Relaxed structures from a DFT study of the reaction H2S(g) → SH* + H* (dissociative adsorption; SH goes to the In atom and H to the As atom) at a threefold atom at the trench's edge and the dimer atom that it bears (bare In and bare As) on clean InAs(001)-β2(2×4)

They can include metastable forms and reference structures, such as a clean host or a free molecule. Learned potentials proposed many of the starting structures, and made any amorphous part.

A slab (As56H26In44S), relaxed in r2SCAN+rVV10 with the first 56 atoms held:
127
Lattice="17.2042 0 0 0 17.2042 0 0 0 25" pbc="T T F"
H 0.987 0 6
H 3.314 0 6
H 7.615 0 6
H 9.589 0 6
H 11.916 0 6
H 16.217 0 6
H 3.314 4.301 6
H 5.288 4.301 6
H 7.615 4.301 6
H 11.916 4.301 6
H 13.89 4.301 6
H 16.217 4.301 6
H 0.987 8.602 6
H 3.314 8.602 6
H 7.615 8.602 6
H 9.589 8.602 6
H 11.916 8.602 6
H 16.217 8.602 6
H 3.314 12.903 6
H 5.288 12.903 6
H 7.615 12.903 6
H 11.916 12.903 6
H 13.89 12.903 6
H 16.217 12.903 6
As 2.15 0 6.994
As 6.452 0 6.994
As 10.753 0 6.994
As 15.054 0 6.994
As 2.15 4.301 6.994
As 6.452 4.301 6.994
As 10.753 4.301 6.994
As 15.054 4.301 6.994
As 2.15 8.602 6.994
As 6.452 8.602 6.994
As 10.753 8.602 6.994
As 15.054 8.602 6.994
As 2.15 12.903 6.994
As 6.452 12.903 6.994
As 10.753 12.903 6.994
As 15.054 12.903 6.994
In 2.15 2.15 8.514
In 6.452 2.15 8.514
In 10.753 2.15 8.514
In 15.054 2.15 8.514
In 2.15 6.452 8.514
In 6.452 6.452 8.514
In 10.753 6.452 8.514
In 15.054 6.452 8.514
In 2.15 10.753 8.514
In 6.452 10.753 8.514
In 10.753 10.753 8.514
In 15.054 10.753 8.514
In 2.15 15.054 8.514
In 6.452 15.054 8.514
In 10.753 15.054 8.514
In 15.054 15.054 8.514
As 12.898 2.104 9.968
As 0.049 2.248 9.965
As 4.326 2.181 10.026
As 8.621 2.266 10.021
As 8.62 6.346 10.018
As 4.326 6.425 10.031
As 12.898 10.726 9.963
As 0.047 10.844 9.971
As 4.325 10.779 10.029
As 8.617 10.863 10.014
As 4.326 15.023 10.03
As 8.621 14.958 10.022
As 12.969 6.434 10.133
As 17.192 6.404 10.128
As 12.973 15.045 10.141
As 17.19 15.006 10.135
In 8.678 8.604 11.343
In 8.699 0.011 11.354
In 4.385 0.001 11.46
In 16.979 0.119 11.475
In 4.381 8.603 11.47
In 13.295 8.68 11.532
In 16.993 8.709 11.475
In 13.33 0.074 11.562
In 13.148 4.167 11.606
In 4.444 4.302 11.635
In 13.16 12.783 11.609
In 4.435 12.9 11.638
In 17.143 4.221 11.702
In 8.683 4.31 11.713
In 17.135 12.815 11.71
In 8.67 12.907 11.699
As 2.097 0.009 12.84
As 6.57 0.003 12.847
As 10.947 0.006 12.797
As 10.92 8.625 12.755
As 2.096 8.609 12.858
As 6.569 8.599 12.855
As 2.261 4.301 13.206
As 10.887 4.299 13.209
As 15.159 9.484 13.242
As 2.255 12.898 13.214
As 10.878 12.905 13.214
As 15.177 0.917 13.264
As 15.122 3.42 13.251
As 6.544 4.304 13.327
As 15.111 11.991 13.267
As 6.538 12.9 13.33
In 2.902 1.989 14.332
In 10.216 1.992 14.321
In 2.916 6.612 14.325
In 2.913 10.591 14.345
In 10.189 10.593 14.302
In 2.9 15.221 14.319
In 10.194 15.223 14.307
In 10.413 6.647 14.389
In 6.557 15.299 14.65
In 6.563 1.911 14.65
In 6.597 6.693 14.663
In 6.575 10.503 14.662
H 13.557 7.711 14.864
S 12.944 6.875 15.742
As 4.473 1.246 16.244
As 8.656 1.243 16.246
As 4.484 7.348 16.239
As 8.693 7.334 16.233
As 4.465 15.967 16.238
As 8.652 15.964 16.246
As 4.484 9.833 16.253
As 8.679 9.818 16.254
H 12.52 7.903 16.5

A slab (As56H26In44S), relaxed in r2SCAN+rVV10 with the first 56 atoms held:
127
Lattice="17.2042 0 0 0 17.2042 0 0 0 25" pbc="T T F"
H 0.987 0 6
H 3.314 0 6
H 7.615 0 6
H 9.589 0 6
H 11.916 0 6
H 16.217 0 6
H 3.314 4.301 6
H 5.288 4.301 6
H 7.615 4.301 6
H 11.916 4.301 6
H 13.89 4.301 6
H 16.217 4.301 6
H 0.987 8.602 6
H 3.314 8.602 6
H 7.615 8.602 6
H 9.589 8.602 6
H 11.916 8.602 6
H 16.217 8.602 6
H 3.314 12.903 6
H 5.288 12.903 6
H 7.615 12.903 6
H 11.916 12.903 6
H 13.89 12.903 6
H 16.217 12.903 6
As 2.15 0 6.994
As 6.452 0 6.994
As 10.753 0 6.994
As 15.054 0 6.994
As 2.15 4.301 6.994
As 6.452 4.301 6.994
As 10.753 4.301 6.994
As 15.054 4.301 6.994
As 2.15 8.602 6.994
As 6.452 8.602 6.994
As 10.753 8.602 6.994
As 15.054 8.602 6.994
As 2.15 12.903 6.994
As 6.452 12.903 6.994
As 10.753 12.903 6.994
As 15.054 12.903 6.994
In 2.15 2.15 8.514
In 6.452 2.15 8.514
In 10.753 2.15 8.514
In 15.054 2.15 8.514
In 2.15 6.452 8.514
In 6.452 6.452 8.514
In 10.753 6.452 8.514
In 15.054 6.452 8.514
In 2.15 10.753 8.514
In 6.452 10.753 8.514
In 10.753 10.753 8.514
In 15.054 10.753 8.514
In 2.15 15.054 8.514
In 6.452 15.054 8.514
In 10.753 15.054 8.514
In 15.054 15.054 8.514
As 12.897 2.101 9.966
As 4.324 2.178 10.026
As 0.048 2.253 9.968
As 8.62 2.259 10.019
As 8.621 6.344 10.019
As 4.326 6.423 10.03
As 12.898 10.73 9.963
As 4.326 10.776 10.029
As 0.047 10.852 9.969
As 8.619 10.855 10.016
As 8.621 14.949 10.021
As 4.326 15.022 10.03
As 12.968 6.443 10.131
As 17.194 6.411 10.126
As 12.973 15.048 10.142
As 17.189 15.015 10.138
In 8.695 0.003 11.351
In 8.694 8.598 11.353
In 4.381 -0.001 11.462
In 16.977 0.129 11.485
In 4.393 8.599 11.472
In 13.304 8.688 11.533
In 17.002 8.716 11.473
In 13.327 0.077 11.568
In 13.131 4.171 11.59
In 4.441 4.299 11.634
In 13.162 12.786 11.612
In 4.438 12.897 11.635
In 17.153 4.232 11.699
In 8.67 4.303 11.708
In 17.136 12.823 11.71
In 8.675 12.899 11.699
As 2.094 0.006 12.844
As 10.936 8.621 12.765
As 6.567 17.201 12.847
As 10.943 17.196 12.795
As 2.104 8.606 12.856
As 6.578 8.595 12.855
As 15.113 3.445 13.234
As 2.261 4.299 13.212
As 10.874 4.28 13.198
As 15.168 9.488 13.242
As 2.257 12.894 13.211
As 10.881 12.897 13.216
As 15.169 0.938 13.274
As 6.539 4.301 13.329
As 15.115 11.995 13.269
As 6.541 12.894 13.328
In 2.902 1.986 14.335
In 10.205 1.976 14.313
In 2.927 6.612 14.325
In 2.917 10.588 14.344
In 10.2 10.585 14.315
In 2.899 15.215 14.32
In 10.193 15.211 14.309
In 10.454 6.631 14.393
In 6.56 1.906 14.649
In 6.556 15.291 14.648
In 6.615 6.691 14.666
In 6.581 10.498 14.664
H 13.613 5.645 14.833
H 13.67 7.612 14.781
S 13.1 6.661 15.566
As 4.472 1.239 16.246
As 8.652 1.236 16.246
As 4.497 7.348 16.238
As 8.72 7.324 16.229
As 4.464 15.959 16.238
As 8.649 15.958 16.246
As 4.489 9.834 16.253
As 8.683 9.808 16.256
